Computed values

Task: estimate the LDA (VWN) result for TaRhPt$_{2}$ (P4/mmm).
Answer: density of states within about 0.2 eV of the Fermi level 0.277 states/eV per atom and mean Fermi velocity 3.467 10⁵ m/s

Q: What does r2SCAN give for MnRu4Ga3 (R-3m) (on the lattice of MnCo4Ga3)?
A: The density of states within about 0.2 eV of the Fermi level is 0.568 states/eV per atom, the spin polarisation near the Fermi level is 28.45 % and the largest spin moment on one atom is 2.650 μB.

Q: What does HSE06 give for Hf$_{2}$NiAu (P4mm) (lattice fixed to that of Ti$_{2}$NiAu)?
A: The density of states within about 0.2 eV of the Fermi level is 0.386 states/eV per atom and the mean Fermi velocity is 5.752 10⁵ m/s.

Task: estimate the PBEsol result for ZrNbW$_{2}$Ge$_{2}$ (P4mm).
Answer: density of states within about 0.2 eV of the Fermi level 0.624 states/eV per atom, Drude plasma energy (mean over directions) 4.309 eV, Drude plasma energy (in the basal plane) 4.752 eV, Drude plasma energy (along c) 3.245 eV, resistivity times mean free path, ρλ (mean over directions) 12.37 10⁻¹⁶ Ω m² and resistivity times mean free path, ρλ (in the basal plane) 10.69 10⁻¹⁶ Ω m²

Task: estimate the r2SCAN result for TaPd$_{2}$ (Cmcm) (+0.8% (001) biaxial strain) (remark: doubtful).
Answer: density of states within about 0.2 eV of the Fermi level 0.455 states/eV per atom, energy relative to the unstrained cell 2.768 meV/atom and mean in-plane stress, positive in tension 3.407 GPa

Q: What does LAK give for TiVC$_{2}$ (R$\bar{3}$m)?
A: The density of states within about 0.2 eV of the Fermi level is 0.414 states/eV per atom and the mean Fermi velocity is 4.291 10⁵ m/s.

Q: What does HSE06 give for MoRu$_{3}$ (P6$_{3}$/mmc)?
A: The density of states within about 0.2 eV of the Fermi level is 0.826 states/eV per atom.

Q: What does r2SCAN give for DyTi$_{2}$Co$_{2}$ (I4/mmm) (+1.5% [100] uniaxial strain, lateral dimensions fixed) (remark: doubtful)?
A: The density of states within about 0.2 eV of the Fermi level is 1.080 states/eV per atom.

Q: What does PBEsol give for AgHgSbO$_{4}$ (I$\bar{4}$)?
A: The density of states within about 0.2 eV of the Fermi level is 0.163 states/eV per atom.

Q: What does r2SCAN+SOC give for TaTi$_{5}$Rh$_{2}$ (P$\bar{4}$m2)?
A: The density of states within about 0.2 eV of the Fermi level is 1.218 states/eV per atom.

Q: What does HSE06 give for NbVAu$_{2}$ (P4/mmm) (-1.5% (110) biaxial strain)?
A: The density of states within about 0.2 eV of the Fermi level is 0.593 states/eV per atom, the mean Fermi velocity is 4.592 10⁵ m/s, the energy relative to the unstrained cell is 3.224 meV/atom and the mean in-plane stress, positive in tension is -3.627 GPa.

Task: estimate the OFR2 result for CuGaSi$_{2}$O$_{6}$ (R32).
Answer: density of states within about 0.2 eV of the Fermi level 0.230 states/eV per atom

Q: What does LDA give for Pd2Si3 (P63/mmc) (+2.4% uniaxial strain along [0001], other dimensions held)?
A: The density of states within about 0.2 eV of the Fermi level is 0.293 states/eV per atom, the energy relative to the unstrained cell is 7.460 meV/atom and the uniaxial stress, positive in tension is 6.381 GPa.

Task: estimate the r2SCAN result for BaZnGe (P6$_{3}$/mmc).
Answer: density of states within about 0.2 eV of the Fermi level 0.199 states/eV per atom

Task: estimate the LDA result for Rh$_{2}$Ni (Immm).
Answer: density of states within about 0.2 eV of the Fermi level 1.700 states/eV per atom and mean Fermi velocity 2.648 10⁵ m/s

Task: estimate the LDA result for TiIr$_{5}$P (P4/mmm) (lattice fixed to that of TiPt$_{5}$P).
Answer: density of states within about 0.2 eV of the Fermi level 0.596 states/eV per atom